crystal  symmetry  theory  largest spin moment on one atom [μB]
VSeO$_4$  No. 14  DFT-PBE  1.096
CeAgZnAs$_2$  No. 156  DFT-r2SCAN  0.956